pristine monoclinic ZrO2(-111), Ta atom (in C12H29N3Ta; bonded to 3 N, and to O of the surface) of reacted Ta(NtBu)(NEt2)3 (split into C12H29N3Ta (on O and Zr) and C4H10N (on Zr)), surface concentration Γ = 0.56 nm⁻² by PBEsol ΔSCF on r2SCAN+rVV10 geometries (remark: its lab check passed, but had no case like this; its calibration, in a metal, may not carry over; other products may be lower; less sure for a transition metal in a compound) → Ta 4f7/2 BE (vs. E_vac of the adsorbate-free surface, one-point calibration to experiment) 29.56 eV
transition state of the gas-phase protolysis Ru(Me-amd)2(CO)2 + CH3CH(CH3)OH → Ru(CH3CH(CH3)O)(Me-amd)(CO)2 + HMe-amd, singlet path; HMe-amd: N,N'-dimethylacetamidine, Me-amd: N,N'-dimethylacetamidinate by ωB97X-D3(BJ) → bond-forming H···N distance 1.67 Å, MBO of the forming H–N bond 0.07
regular Si-O bond near the interface of SiO2 on relaxed Si0.25Ge0.75(001), 2.1 Å into the amorphous SiO2 from interface 1, total charge 0, reaction: among the atoms of Si-O + H2, a step that breaks Si-O and H-H and forms Si-H and O-H by HSE06 (remark: one path at one site in one model; a more direct path may be much lower; not checked against measurements) → transition-state energy relative to the isolated neutral site and gas-phase H2 3.10 eV
α-cristobalite SiO2(101) with 4.9 single silanols per nm², band of the symmetric C-H stretch of CH3 bonded to N (one mode per cell) at the reacting site before the step O-Hf(NEtMe)(OH)2* + H2O → O-Hf(OH)3* + HNEtMe (earlier: Hf(NEtMe)4 binds at O-H and loses NEtMe as HNEtMe, then H2O replaces the grafted group's NEtMe with OH, releasing HNEtMe (twice)), 1.6 nm² cell by r2SCAN+rVV10 → average length of the stretching bonds 1.099 Å, Cartesian interatomic force constant along the bond 27.9 eV/Å²
hafnon (hafnium orthosilicate), Si(Hf) defect, total magnetic moment 1 μB for q = -1 and 0 μB for q = -2 by HSE06 + one-dimensional multiphonon theory (remark: the repulsion is overstated; such values missed their lab check badly, and real capture can be far faster) → direct multiphonon electron capture cross-section at 300 K, charge state -1 9.2e-20 cm², direct multiphonon electron capture cross-section at 150 K, charge state -1 5.1e-21 cm², direct multiphonon electron capture cross-section at 450 K, charge state -1 3.5e-19 cm², direct multiphonon electron capture coefficient at 300 K for the defect in charge state -1 4.3e-13 cm³/s, apparent activation energy for thermally activated electron capture, from σn(T) near 300 K, capture at charge -1 0.09 eV
Ga2O3 with an amorphous structure, O atom (bonded to 3 Ga; 2.55 Å from the defect) at an O vacancy holding one H (charge -1; as H on metal; the missing O was bonded to 3 Ga; nearest metals Ga at 1.6 Å, Ga at 1.9 Å, Ga at 2.1 Å, Ga at 3.2 Å and Ga at 3.4 Å) by r2SCAN (remark: not checked against measurements; a learned potential made the glass; metals trap two of the electrons; without the cell's charged background, about 0.2 eV higher per unit of positive charge; with the core hole its sign may differ) → ΔEB(O 1s, initial state) with respect to the pristine-film O average -0.58 eV, defect-induced initial-state shift in the O 1s binding energy of the same atom -0.04 eV
IGZO (InGaZnO4) (space group P2/m, #10), F(i)–Li(Zn) complex, Ga and Zn ordered in rows, charge -1, spin 1/2, about C1 symmetry, nucleus: In with 6 O at 2.14 to 2.23 Å, 5.04 Å from the atom with the most spin by HSE06 (remark: the isotropic part lacks core polarization) → isotropic hyperfine coupling constant a_iso for ¹¹⁵In -3.97 MHz, anisotropic ¹¹⁵In hyperfine interaction constant b (A∥ = a + 2b) 0.17 MHz
the reaction Ni(iPr-amd)2* → Ni(iPr-amd)* + iPr-amd* on Ni/Si-terminated NiSi(111) precovered with 3.9 Cl per nm², 1.54 nm² cell, iPr-amd: N,N'-diisopropylacetamidinate by harmonic transition-state theory on RPBE//rev-vdW-DF2 (remark: the surface itself rearranges; the layer rearranges into a higher form than its reference, and a lower one may exist; an adsorbed state may be short-lived; the saddle has no imaginary mode on a rigid slab; the search may have missed a lower arrangement of the layer; may be too fast, as any rise to the separated fragments isn't counted; the reactant is unbound in this method, so this means little) → log10 of the rate constant of the forward reaction in s⁻¹ at 200 °C 1.3, log10 of the rate constant of the forward reaction in s⁻¹ at 300 °C 2.9, log10 of the rate constant of the forward reaction in s⁻¹ at 400 °C 4.1
a-InZnO (In:Zn = 5:1), In atom (bonded to 5 O; 3.16 Å from the defect) at interstitial H (charge -1; as H on metal; nearest metals In at 1.8 Å, In at 2.1 Å, In at 2.8 Å, In at 3.1 Å and In at 3.2 Å) by r2SCAN (remark: not checked against measurements; a learned potential made the glass; usually not the lowest form at this charge; without the cell's charged background, about 0.2 eV higher per unit of positive charge; with the core hole its sign may differ) → ΔEB(In 1s, initial state) with respect to the pristine-film In average 0.25 eV, defect-induced initial-state shift in the In 1s binding energy of the same atom -0.02 eV
Ge-H bond cleavage of cluster GeH2(GeH3)-H (Ge model) by OH⁻(aq) with N(CH3)4⁺(aq), adduct-free direct pathway, 1 M etchant as a preformed complex, 3 added explicit waters by PBE0-D3(BJ)/SMD//B3LYP-D4 (remark: this method missed its lab check; the change with temperature is unreliable; rough, as its top isn't a saddle; ωB97M-V's barriers for Ge and SiGe are far above those from measured etch rates) → log10 of the Eyring rate constant per bond (s⁻¹) at 80 °C and 1 M preassociated etchant -5.1
third transition state for Si–O bond cleavage in Si(OH)F2-OSiH3 (SiO2 cluster model) by H3PO4 in water, no further explicit waters, etchant at 1 mol/L, associative path; at this point: Si-O breaks by B3LYP-D4/C-PCM → interatomic distance r(Si-O) for the bond to the departing group 2.176 Å, absolute value of the imaginary frequency 98 cm⁻¹
reaction ScCp2Cl* → Sc(cyclo[CCHCHCHCH])CpCl* + H* on Al/Sc-terminated Al3Sc(111) precovered with 5.4 C2H5 per nm², slab cell with a surface area of 2.03 nm² by rev-vdW-DF2 (remark: this method missed its lab check on clean surfaces' barriers; the barrier may be too high, as the path starts above the reactants' lowest state) → energy barrier for the surface reaction from the adsorbed initial state 2.08 eV, ETS − E(gas-phase reactant) 1.38 eV
nitrogen vacancy with an added fluorine atom near the interface of SiO2 deposited on the polar faces of GaN, SiO2/GaN interface 2, nitrogen-polar (000-1) orientation of the GaN, 5.9 Å into the GaN by r2SCAN (remark: one site in one model; not checked against measurements) → final-minus-initial energy of the passivation reaction, exchanging atoms with molecular F2, at EF = Ev + Eg/2 of GaN -4.31 eV, passivation energy E_pass (HF in, 1/2 H2 out, negative = exothermic) at midgap Fermi level of GaN -1.49 eV
polar orthorhombic (Pca21) HfO2 with Ba on 3.12% of the cation sites and Ta on 6.25% of the cation sites, stress-free, one quasi-random Hf29Ta2BaO64 cell by HSE06 on r2SCAN+rVV10 geometries (remark: not checked against measurements) → calculated band gap (counting any defect levels) 4.98 eV
zirconium mononitride (ZrN) (space group Fm-3m, #225), Ga(i) defect by r2SCAN (remark: not checked against measurements; it pushes an atom of N off its site) → dissolution energy of Ga, referenced to bulk Ga 8.06 eV
gas-phase ligand exchange GeH4 + Al(N(CH3)2)3 → GeH3N(CH3)2 + AlH(N(CH3)2)2 by ωB97X-D3(BJ) → S(products) − S(reactants) at 298 K and 1 bar 43.9 J/(mol K), ZPE contribution to the enthalpy of reaction 0.3 kJ/mol
Ge(OH)3-OSiH3 + F⁻(aq) (Ge–O cleavage, SiGe oxide cluster model), plus 2 explicit H2O, etchant conc. 1 M, proceeding associatively by DLPNO-CCSD(T)/CBS//B3LYP-D4 plus ωB97M-V/SMD solvation (remark: this method missed its lab check) → Gibbs energy change ΔG for forming the prereaction complex from the separated reactants at 25 °C 3.2 kJ/mol, activation free energy from the separated reactants to the first transition state (Ge–F bond formation) at 25 °C 14.7 kJ/mol, relative Gibbs energy of the intermediate adduct (25 °C, separated reactants taken as zero) -2.9 kJ/mol, ΔG_TS2 relative to the free reactants (Ge-O breaking, T = 25 °C) 47.7 kJ/mol, ΔG(separated reactants → product complex) at 25 °C 11.5 kJ/mol
ordered Ga0.25Al0.75P (space group P-43m, #215), Mn(Ga) defect, chemically ordered alloy, elemental reservoirs (Δμi = 0 for all species) by rev-vdW-DF2 with HSE06 band edges (remark: not checked against measurements) → midgap formation energy 1.29 eV, stable charge state q at midgap EF -1 e
hafnia (HfO2) (space group Pca2_1, #29), H(i)–Al(Hf) complex, charge 0, C1 symmetry, local vibrational mode: the 2nd highest of 2, a bend or wag of H across its bond to O by RPBE at r2SCAN's lattice → vibrational frequency in the harmonic approximation 1109 cm⁻¹
gas-phase reaction of Pt(PF3)3 with HI giving the oxidative-addition product PtHI(PF3)3 by transition-state theory with Eckart tunneling on r2SCAN-D4//ωB97X-D3(BJ) (remark: the same calculation in ωB97M-V missed its lab check on rates; a lower saddle may exist; part of the path wasn't followed, so the barrier may be higher; overstated, as the saddle lies below the reactants; may be far slower at low pressure) → log10(k∞/cm³ molecule⁻¹ s⁻¹) at 100 °C -10.9, log10(k∞/cm³ molecule⁻¹ s⁻¹) at 200 °C -11.3, log10(k∞/cm³ molecule⁻¹ s⁻¹) at 300 °C -11.6, log10(k∞/cm³ molecule⁻¹ s⁻¹) at 400 °C -11.8
antiparallel bilayer of GaSe-type AlSe on SnS2 sliding from AbC AccA to AbC BaaB stacking, registry given bottom first, anions in caps, strained to a shared lattice constant a by LDA (remark: not checked against measurements) → peak interlayer shear stress out of AbC AccA stacking 381 MPa
TS2, oxidation of Ga-P by the HO2⁻ ion in water, cluster Ga(OH)2(H2O)-PH2 (model of GaP), 3 further explicit waters, etchant at 1 mol/L, multistep oxidation; at this point: Ga-P breaks and 2 H transfers by ωB97M-V/SMD//B3LYP-D4 → Wiberg bond index of the Ga–P bond to the leaving group 0.49, IAO atomic charge at the Ga centre 1.15 e, partial charge on the leaving phosphorus from intrinsic atomic orbital analysis 0.77 e
sapphire (aluminum oxide), Zn(Al)–C(Al) complex, charge +2, spin 1, about C1 symmetry, nucleus: Al with 6 O at 1.79 to 2.00 Å, 3.32 Å from the atom with the most spin by DD-PBE0 on HSE06 geometries (remark: the isotropic part lacks core polarization) → ²⁷Al Fermi contact coupling A_iso -14.3 MHz, axial part b of the aluminum-27 hyperfine interaction (A∥ = A_iso + 2b) 0.67 MHz
bare Ge(100) in the p(2×2) buckled-dimer reconstruction, surface Ge atom (bonded to 3 Ge, and to Co of the adsorbate; 0.5 Å below the adsorbate-free surface's top heavy atom) beside intact adsorbed CoCp(CO)2, surface concentration Γ = 0.78 nm⁻² by r2SCAN on r2SCAN+rVV10 geometries → Bader effective charge of germanium in the ground state 0.07 e, Bader charge on core-ionised Ge, counting the hole's positive charge -0.24 e
cubic diamond (carbon), S(C)–Be(C) complex, lowest-energy configuration for each charge state by r2SCAN → P_min (q = -1, EF at VBM), lowest principal value of the elastic dipole tensor Pij (P > 0 for expansion) 25.6 eV, intermediate principal double-force moment of the defect (elastic dipole, positive = expansive), charge -1, Fermi level at the top of the valence band 34.7 eV, largest principal value of the elastic dipole tensor in charge state -1 with the Fermi level at the VBM (positive for lattice expansion) 36.7 eV
titanium aluminide (TiAl) (space group P4/mmm, #123), L10, [001] uniaxial tension superposed on 2 GPa hydrostatic tension, other stresses relaxed, stress and strain zeroed at the hydrostatic state by r2SCAN (remark: past the first instability in r2SCAN) → transverse strain perpendicular to the loading direction and to [100] at 20% tensile strain -4.2 %, transverse strain perpendicular to the loading direction and to [100] at 22.5% tensile strain -4.5 %, transverse strain perpendicular to the loading direction and to [100] at 25% tensile strain -4.6 %, transverse strain perpendicular to the loading direction and to [100] at 27.5% tensile strain -4.8 %, transverse strain perpendicular to the loading direction and to [100] at 30% tensile strain -4.9 %, transverse strain perpendicular to the loading direction and to [100] at 32.5% tensile strain -5.0 %
a-GaZnO (Ga:Zn = 2:1), Ga atom (bonded to 4 O; 3.23 Å from the defect) at an O vacancy with one H 3.6 Å away (charge -1; as H on metal; the missing O was bonded to 2 Ga and 1 Zn; the metals nearest to the vacant site are Ga at 1.5 Å, Ga at 1.6 Å, Zn at 2.1 Å, Ga at 3.2 Å and Ga at 3.2 Å) by r2SCAN (remark: not checked against measurements; a learned potential made the glass; metals trap two of the electrons; includes a lasting rearrangement of the glass; without the cell's charged background, about 0.2 eV higher per unit of positive charge; with the core hole its sign may differ) → ΔEB(Ga 1s, initial state) with respect to the pristine-film Ga average 0.36 eV, defect-induced initial-state shift in the Ga 1s binding energy of the same atom 0.04 eV
trimolybdenum silicide (Mo3Si) (space group Pm-3n, #223), one Ar atom captured by the Mo monovacancy, Ar coordinated by 10 Mo and 4 Si by r2SCAN → smallest ħω of the three localized Ar modes in a rigid host lattice 26 meV, ħω_2 of Ar in the frozen host (ω1 ≤ ω2 ≤ ω3) 26 meV, highest Ar vibrational frequency ħω in the rigid-lattice approximation 42 meV
(001)-oriented ferroelectric KNbO3 film (P4mm) sandwiched between short-circuited TiN(001) electrodes, 16 cation planes thick, ending in NbO2 below and KO above, rock-salt TiN strained to fit the film, started as one domain, polarized toward the top interface, polarity named as it started, at the interface that the polarization points toward by r2SCAN+rVV10 (remark: not checked against measurements; the electrode is strained by up to 6.0%; the film split into two opposed domains, so its polarization and field are only means) → interface distance d from the film's terminal cations to the electrode's first atomic layer 2.68 Å, electrode rumpling (first atomic layer) 0.87 Å, areal Bader charge density of the nearer half of the electrode 3.02 e/nm², mean Bader charge on the outermost oxygen atoms of the film -1.20 e, maximum protrusion of film oxygen beyond the film's outermost cations 0.41 Å
subsurface B_i beneath Al/Ru-terminated RuAl(110), 1.3 B/nm², most stable site at depth ≤ 2.15 Å by RPBE on rescaled rev-vdW-DF2 geometries (remark: the same calculation in rev-vdW-DF2 missed its lab check on pure metals) → ΔE_abs for BH3(g) → B(abs) + 3/2 H2(g) (negative if exothermic) -0.53 eV, ΔE relative to on-surface B 0.54 eV
a-InGaZnO (In:Ga:Zn = 1:2:1), Ga atom (neighbours O at 1.79, 1.84 and 1.91 Å; H at 1.61 Å; nearest metal Ga at 2.82 Å; 1.61 Å from the defect) at an O vacancy holding one H (charge +1; as H on metal; the missing O was bonded to 1 In and 2 Ga; nearest metals Ga at 1.9 Å, In at 2.1 Å, Ga at 2.4 Å, Zn at 2.8 Å and In at 3.6 Å) by LAK ΔSCF on r2SCAN geometries (remark: not checked against measurements; a learned potential made the glass; without the cell's charged background, about 0.2 eV higher per unit of positive charge) → Ga 2p XPS binding energy shift vs. the mean over Ga atoms in the defect-free film 0.38 eV
amorphous-phase CaMgSi2O6, reaction Si-O + HF → Si-F + H-O of one molecule with one Si-O bond, average of 3 typical bonds by rev-vdW-DF2 on r2SCAN+rVV10 geometries (remark: the same calculation in r2SCAN+rVV10 missed its lab check on reaction energies; a learned potential made the glass; the search is unsure in glasses with a metal; many such bonds gave no path) → ΔrE relative to the infinitely separated molecule and glass, negative if exoergic 0.08 eV